Simulation summary

- Sc2Si3 (Fdd2): MS1 density of states N(E) averaged over approximately E_F ± 0.2 eV 0.352 states/eV per atom
- Y2PdSe (R-3m), (11-20) surface, 7.9 Å film: DFT-r2SCAN density of states N(E) averaged over approximately E_F ± 0.2 eV 0.332 states/eV per atom